compound & case & method & formation energy per atom [eV atom⁻¹] \\
\hline
Hf$_{4}$PtS$_{8}$TeSe & ultrathin sheet & GGA-PBE & -1.20 \\